Calculated properties

At the PET-OMat-S+D3(BJ) (machine-learned potential) level, trigonal K2ThBr6 (P-31m) (+2% uniaxial strain parallel to [11-20]) (remark: without LO-TO splitting) shows a top zone-centre optical mode of 175 cm⁻¹.
At the r2SCAN level, rhombohedral Sr2Pt3Ge (R-3m) shows an elastic tensor component C33 of 176.6 GPa, an elastic tensor component C44 of 21.40 GPa, a Poisson's ratio ν_H in the Hill approximation of 0.347, a polycrystalline longitudinal sound velocity of 3.753 km s⁻¹, a transverse acoustic velocity v_T in polycrystalline form of 1.817 km s⁻¹ and a Debye temperature from elastic constants of 224.0 K.
According to r2SCAN, Ca4La4IrRu (I4/mmm) (+1% biaxial strain in the (001) plane, other dimensions held) has a lowest ω_opt(Γ) (< 0 if imaginary) of -48.58 cm⁻¹.
At the HSE06 level, Fr2Cs3NaH6 (Cm) shows an electron effective mass of 0.46 m₀.